Simulation summary

When In7P2Sb5 (space group Cm) is calculated with r²SCAN, the lattice parameter a is 7.807 Å, the b is 4.508 Å and the unit-cell edge length c is 25.91 Å.